Calculated properties

sodium tantalum tungsten oxide NaTaWO6 (No. 15) by HSE06 hybrid DFT → computed band-gap energy 3.4 eV
Mg3NF3 (No. 221) by HSE06 hybrid DFT → computed smallest direct gap 5.41 eV
indium niobium fluoride InNbF8 (No. 2) by G0W0@r2SCAN (with r2SCAN's spin-orbit coupling added) → computed lowest direct energy gap at the G0W0 level including spin–orbit interaction 9.29 eV, computed difference between the direct and fundamental band gaps (G0W0+SOC) 0.07 eV
bismuth cobalt iridium selenide Bi2CoIrSe2 (No. 4) by r2SCAN+rVV10 → ΔE_f -0.2 eV atom⁻¹
silver aluminum fluoride AgAl2F7 (No. 74), (0 1 0) slab by r2SCAN meta-GGA → ΔE_ads(CO) with the XC functional of this run -0.81 eV, bond length of adsorbed CO 1.135 Å
PbZn8Ge3O16 (No. 3) by r2SCAN meta-GGA → ΔE_f -1.6 eV atom⁻¹
strontium orthostannate (No. 64) by r2SCAN meta-GGA → volume per atom 15 A^3/atom
Li-Co-Al compound LiCoAl2 (No. 225) by r2SCAN meta-GGA → magnetic moment 0.0 μB/atom
SrTeO3 (P21/c), (001) surface by band alignment in G0W0 (on r2SCAN's bands) → IP (G0W0) 6.74 eV, electron affinity χ at the G_0W_0 level 0.81 eV
hexagonal Laves phase Mn2Co3Ge (No. 194) by r2SCAN meta-GGA → magnetic moment 2.1 μB/atom
lanthanum copper gold arsenide La4CuAu2As8 (No. 1) by r2SCAN meta-GGA → bulk modulus B 72 GPa
barium tungsten sulfide BaWS4 (No. 142), (1 0 1) slab by r2SCAN+rVV10 → specific surface energy 0.3 J/m²
copper magnesium hafnium oxide Cu2MgHfO4 (No. 10) by r2SCAN meta-GGA → volume per atom 12 A^3/atom
yttrium aluminum molybdenum oxide Y3Al3Mo2O12 (No. 230) by a learned potential, on a structure that the potential relaxed and DFT didn't → V_MLIP (MLIP-relaxed geometry, not DFT-relaxed) 11.62 A^3/atom, formation energy from a machine-learning potential on its own relaxed structure without DFT relaxation -3.224 eV atom⁻¹, MLIP energy above competing phases (MLIP-relaxed structure, no DFT relaxation) 98 meV atom⁻¹
potassium copper telluride KCuTe (No. 194) by HSE06 hybrid DFT → computed smallest direct gap 1.66 eV
LiGaNb2O4 (P63/mmc) by HSE06 hybrid DFT → magnetic moment 0.0 μB/atom